First-principles data

[DFT-r2SCAN] Pd2AuAgSn4 (P-3m1), +1% uniaxial strain along [0001]: lattice parameter a = 4.168 Å, lattice parameter c = 11.43 Å, crystal density = 9.587 g/cm³, ⟨dNN⟩ = 2.766 Å, smallest first-neighbour distance of tin = 2.729 Å, longest center-to-vertex distance in the Sn coordination polyhedron = 2.871 Å
[DFT-r2SCAN] monoclinic Al6Nb (C2/m), [001] axis strained uniaxially by -0.8%: lattice parameter a = 9.568 Å, lattice parameter b = 2.846 Å, lattice parameter c = 8.490 Å, crystal density = 3.715 g/cm³, ⟨dNN⟩ = 2.764 Å, smallest first-neighbour distance of niobium = 2.789 Å
[DFT-r2SCAN] Ru7Al (Fm-3m): lattice parameter a = 7.586 Å, crystal density = 11.18 g/cm³, ⟨dNN⟩ = 2.682 Å, smallest first-neighbour distance of ruthenium = 2.682 Å, longest center-to-vertex distance in the Ru coordination polyhedron = 2.682 Å
[rev-vdW-DF2] tetragonal Cu2RuO5 (I4mm): lattice parameter a = 5.424 Å, crystal density = 3.836 g/cm³, ⟨dNN⟩ = 1.852 Å, smallest first-neighbour distance of copper = 1.937 Å, longest center-to-vertex distance in the Cu coordination polyhedron = 1.937 Å